triclinic Mo10Ag6O33 (P-1, triclinic) by r²SCAN + spin-orbit coupling → magnitude of the valence-band spin splitting 0.00 meV, VB spin-splitting coefficient α 0.00 eV Å, spin splitting ΔCB 0.00 meV, spin-splitting coefficient α for conduction electrons 0.00 eV Å